First-principles data

Task: estimate the PBEsol result for the point defect Fe_i in α-Al2O3 (neutral, 2 unpaired electrons).
Answer: separation between the iron atom and each of its 6 nearest oxygen atoms 2.13 Å, longitudinal force constant Φ_L(Fe–O) for the 6 O atoms nearest to Fe 4.8 eV/Å², separation between the iron atom and each of its 2 nearest aluminum atoms 2.13 Å and longitudinal force constant Φ_L(Fe–Al) for the 2 Al atoms nearest to Fe 12.0 eV/Å²